Relaxed structures from a DFT study of RuCpEt(CO)2 adsorbed on hydroxylated α-Al2O3(0001), with 15.3 bridging OH per nm²

They can include metastable forms and reference structures, such as a clean host or a free molecule. Learned potentials proposed many of the starting structures, and made any amorphous part.

A slab (Al49C9H31O86Ru), relaxed in r2SCAN+rVV10 with the first 35 atoms held:
176
Lattice="12.5758 0 0 -6.2879 10.891 0 0 0 28" pbc="T T F"
Al 0.001 0 5
Al 8.085 1.556 5
Al 3.594 3.112 5
Al -0.897 4.668 5
Al 7.187 6.224 5
Al 2.696 7.78 5
Al -1.796 9.335 5
O 11.002 0.59 5.137
O 1.299 1.069 5.137
O 3.871 1.453 5.137
O 6.511 2.146 5.137
O 9.383 2.625 5.137
O -0.621 3.009 5.137
O 2.019 3.702 5.137
O 4.892 4.181 5.137
O 7.464 4.565 5.137
O -2.472 5.258 5.137
O 0.401 5.737 5.137
O 2.972 6.121 5.137
O 5.612 6.814 5.137
O -4.091 7.293 5.137
O -1.519 7.677 5.137
O 1.121 8.369 5.137
O 3.994 8.848 5.137
O 6.565 9.233 5.137
O -3.37 9.925 5.137
O -0.498 10.404 5.137
O 2.074 10.789 5.137
Al 5.391 1.038 6.002
Al 0.899 2.594 6.002
Al 8.984 4.149 6.002
Al 4.492 5.705 6.002
Al 0.001 7.261 6.002
Al -4.49 8.817 6.002
Al 3.594 10.373 6.002
Al 2.696 0.519 6.281
Al 10.78 2.075 6.281
Al 6.289 3.631 6.281
Al 1.797 5.187 6.281
Al -2.694 6.743 6.281
Al 5.39 8.299 6.281
Al 0.898 9.854 6.281
O 4.276 0.066 7.281
O 6.789 0.559 7.279
O 9.598 0.933 7.28
O -0.216 1.621 7.281
O 2.297 2.116 7.279
O 5.107 2.489 7.279
O 7.869 3.177 7.281
O 10.382 3.67 7.278
O 0.615 4.045 7.28
O 3.377 4.732 7.282
O 5.89 5.226 7.278
O 8.699 5.6 7.278
O -1.114 6.289 7.28
O 1.399 6.783 7.278
O 4.207 7.156 7.278
O 6.97 7.845 7.279
O -3.092 8.339 7.277
O -0.284 8.713 7.279
O 2.478 9.401 7.28
O 4.992 9.895 7.278
O -4.775 10.268 7.28
Al 3.595 3.11 8.15
Al -0.897 4.666 8.15
Al 7.187 6.223 8.15
Al 2.697 7.779 8.149
Al 8.086 1.555 8.151
Al -1.796 9.334 8.152
Al -6.287 10.889 8.152
Al 5.388 1.039 8.612
Al 0.896 2.593 8.612
Al 8.98 4.15 8.611
Al 4.49 5.706 8.611
Al -0.004 7.262 8.611
Al -4.495 8.817 8.612
Al 3.592 10.373 8.612
O 8.36 0.121 9.465
O 11.186 0.479 9.467
O 1.112 0.965 9.468
O 3.864 1.675 9.459
O 6.698 2.034 9.469
O 9.197 2.521 9.469
O -0.62 3.232 9.465
O 2.202 3.59 9.474
O 4.704 4.074 9.468
O 7.46 4.786 9.463
O -2.286 5.144 9.464
O 0.215 5.632 9.465
O 2.971 6.341 9.466
O 5.795 6.704 9.464
O 8.298 7.186 9.462
O -1.523 7.9 9.464
O 1.304 8.257 9.467
O 3.805 8.743 9.463
O 6.562 9.455 9.465
O -3.187 9.812 9.467
O -0.685 10.301 9.469
Al 2.695 0.515 10.385
Al 10.783 2.073 10.386
Al 6.291 3.632 10.391
Al 1.795 5.186 10.387
Al -2.695 6.737 10.388
Al 5.389 8.294 10.393
Al 0.897 9.853 10.385
Al 12.553 0.016 10.726
Al 8.066 1.575 10.721
Al 3.571 3.13 10.72
Al -0.921 4.688 10.72
Al 7.169 6.247 10.719
Al 2.672 7.801 10.718
Al -1.822 9.348 10.725
O 5.118 2.643 11.544
O 6.943 0.447 11.622
H 4.828 0.59 11.636
O 9.607 1.099 11.567
O -0.422 1.539 11.632
O 2.453 2 11.617
O 7.664 3.096 11.637
O -2.042 3.553 11.612
O 0.622 4.214 11.574
O 3.183 4.657 11.636
O 6.026 5.12 11.586
H 3.93 5.282 11.616
O 8.708 5.758 11.558
O -1.323 6.206 11.625
O 1.549 6.666 11.611
O 4.206 7.331 11.576
O 6.764 7.761 11.63
O -2.953 8.22 11.602
O -0.277 8.879 11.566
O 2.271 9.323 11.626
O 5.135 9.779 11.604
H 3.029 9.931 11.644
O -4.767 10.435 11.568
O -2.219 10.874 11.629
H 0.332 2.152 11.655
H 8.409 3.724 11.651
H -0.577 6.829 11.652
H 7.515 8.378 11.653
H 7.364 0.133 12.426
H 2.855 1.697 12.435
H -1.635 3.267 12.433
H 1.959 6.39 12.434
H 9.787 1.347 12.473
H 5.31 2.771 12.47
H 0.764 4.511 12.472
H 6.344 4.931 12.471
H 8.901 6.01 12.461
H 4.342 7.654 12.467
H -2.618 7.943 12.458
H -0.114 9.126 12.476
H 5.474 9.505 12.459
H -4.603 10.681 12.477
H 4.317 4.266 13.709
H 6.838 3.248 13.775
O 4.995 8.164 14.432
O -3.627 6.677 14.498
C 6.231 3.541 14.628
C 4.914 4.069 14.592
C 5.505 7.205 14.824
C 7.928 6.287 14.872
Ru 6.296 5.672 15.469
C 4.506 4.325 15.943
C 6.639 3.469 16.001
H 3.549 4.716 16.252
H 7.585 3.094 16.36
C 5.567 3.939 16.8
H 6.838 7.808 17.081
C 6.675 6.751 17.296
H 8.785 6.307 17.556
H 5.572 4.029 17.875
H 5.741 6.681 17.86
C 7.842 6.2 18.096
H 7.723 5.141 18.332
H 7.95 6.735 19.047

A slab (Al49C9H31O86Ru), relaxed in r2SCAN+rVV10 with the first 35 atoms held:
176
Lattice="12.5758 0 0 -6.2879 10.891 0 0 0 28" pbc="T T F"
Al 0.001 0 5
Al 8.085 1.556 5
Al 3.594 3.112 5
Al -0.897 4.668 5
Al 7.187 6.224 5
Al 2.696 7.78 5
Al -1.796 9.335 5
O 11.002 0.59 5.137
O 1.299 1.069 5.137
O 3.871 1.453 5.137
O 6.511 2.146 5.137
O 9.383 2.625 5.137
O -0.621 3.009 5.137
O 2.019 3.702 5.137
O 4.892 4.181 5.137
O 7.464 4.565 5.137
O -2.472 5.258 5.137
O 0.401 5.737 5.137
O 2.972 6.121 5.137
O 5.612 6.814 5.137
O -4.091 7.293 5.137
O -1.519 7.677 5.137
O 1.121 8.369 5.137
O 3.994 8.848 5.137
O 6.565 9.233 5.137
O -3.37 9.925 5.137
O -0.498 10.404 5.137
O 2.074 10.789 5.137
Al 5.391 1.038 6.002
Al 0.899 2.594 6.002
Al 8.984 4.149 6.002
Al 4.492 5.705 6.002
Al 0.001 7.261 6.002
Al -4.49 8.817 6.002
Al 3.594 10.373 6.002
Al 2.696 0.519 6.281
Al 10.78 2.075 6.281
Al 6.289 3.631 6.281
Al 1.797 5.187 6.281
Al -2.694 6.742 6.281
Al 5.39 8.299 6.281
Al 0.899 9.854 6.28
O 4.274 0.065 7.282
O 6.787 0.559 7.277
O 9.598 0.933 7.278
O -0.215 1.622 7.28
O 2.298 2.115 7.279
O 5.106 2.489 7.279
O 7.868 3.177 7.281
O 10.382 3.67 7.278
O 0.615 4.044 7.279
O 3.377 4.733 7.281
O 5.891 5.227 7.278
O 8.699 5.6 7.278
O -1.115 6.289 7.28
O 1.399 6.782 7.277
O 4.208 7.156 7.28
O 6.969 7.845 7.282
O -3.093 8.339 7.279
O -0.284 8.712 7.278
O 2.48 9.401 7.278
O 4.993 9.894 7.278
O -4.775 10.268 7.28
Al 7.188 6.221 8.148
Al 2.695 7.779 8.149
Al 0.001 0 8.15
Al 8.086 1.553 8.151
Al 3.594 3.11 8.151
Al -0.896 4.666 8.153
Al -1.794 9.333 8.152
Al 5.387 1.037 8.611
Al 0.896 2.596 8.613
Al 8.983 4.147 8.61
Al 4.487 5.707 8.611
Al -0.001 7.26 8.612
Al -4.494 8.818 8.611
Al 3.591 10.374 8.611
O 8.356 0.117 9.458
O 11.19 0.479 9.461
O 1.115 0.967 9.468
O 3.87 1.679 9.465
O 6.693 2.032 9.468
O 9.194 2.517 9.464
O -0.624 3.231 9.465
O 2.204 3.59 9.471
O 4.707 4.079 9.468
O 7.463 4.788 9.462
O -2.289 5.144 9.467
O 0.212 5.628 9.464
O 2.97 6.343 9.466
O 5.792 6.696 9.476
O 8.3 7.186 9.462
O -1.521 7.901 9.463
O 1.306 8.261 9.459
O 3.807 8.743 9.464
O 6.566 9.457 9.468
O -3.191 9.813 9.475
O -0.687 10.299 9.467
Al 2.698 0.52 10.387
Al 10.777 2.072 10.39
Al 6.29 3.627 10.376
Al 1.795 5.185 10.396
Al -2.69 6.741 10.384
Al 5.388 8.297 10.389
Al 0.9 9.85 10.386
Al 12.553 0.022 10.72
Al 8.063 1.571 10.724
Al 3.573 3.138 10.723
Al -0.922 4.684 10.726
Al 7.169 6.241 10.716
Al 2.672 7.795 10.717
Al -1.818 9.356 10.726
O 9.607 1.098 11.547
O 6.94 0.441 11.611
H 4.828 0.598 11.649
O -0.425 1.54 11.63
O 2.457 1.999 11.62
O 5.116 2.663 11.57
O 7.668 3.099 11.624
O 10.521 3.557 11.602
H 8.44 3.691 11.637
O 0.618 4.207 11.571
O 3.165 4.653 11.633
O 6.072 5.105 11.645
O 8.71 5.772 11.567
O -1.32 6.21 11.625
O 1.527 6.672 11.578
H -0.56 6.819 11.638
O 4.211 7.33 11.586
O 6.774 7.773 11.606
O -2.942 8.223 11.614
H 7.529 8.386 11.608
O -0.276 8.879 11.566
O 2.274 9.316 11.629
O 5.128 9.784 11.597
H 3.026 9.933 11.634
O -4.775 10.445 11.592
O -2.217 10.879 11.63
H 0.319 2.166 11.654
H 3.899 5.288 11.676
H 7.333 0.161 12.441
H 2.886 1.713 12.429
H -1.703 3.265 12.446
H 6.57 4.728 12.378
H -2.535 7.928 12.433
H 9.801 1.224 12.475
H 5.272 2.951 12.469
H 0.795 4.458 12.477
H 8.883 6.028 12.473
H 1.815 6.465 12.469
H 4.32 7.662 12.481
H -0.097 9.117 12.475
H 5.453 9.517 12.46
H -4.641 10.819 12.463
H 6.008 6.503 13.608
H 7.182 8.866 13.84
O 10.016 0.292 14.424
C 6.17 7.024 14.541
O 2.044 7.206 14.486
C 6.778 8.295 14.663
C 3.027 7.72 14.803
C 4.08 10.137 14.761
Ru 4.607 8.477 15.383
C 5.8 6.59 15.857
C 6.786 8.661 16.048
H 5.322 5.655 16.107
H -5.377 9.565 16.466
C 6.196 7.594 16.776
H 2.502 9.283 16.929
C 3.526 9.004 17.18
H 10.511 0.159 17.416
H 6.037 7.57 17.843
H 3.471 8.08 17.76
C 4.183 10.115 17.979
H 5.206 9.869 18.271
H 3.622 10.315 18.899
